Simulation summary

alpha-AlF₃, W interstitial defect / HSE (remark: this charge state isn't settled) / distance from the W atom to its nearest neighbour, F (charge -1): 2.03 Å / distance from the W atom to its nearest neighbour, F (charge -2): 1.96 Å
CaF2 [Fm-3m], interstitial W / HSE / distance from the W atom to its nearest neighbour, F (charge +4): 2.05 Å / distance from the W atom to its nearest neighbour, F (charge +3): 2.12 Å / distance from the W atom to its nearest neighbour, F (charge +2): 2.19 Å / distance from the W atom to its nearest neighbour, F (charge +1): 2.22 Å / distance from the W atom to its nearest neighbour, F (charge 0): 2.24 Å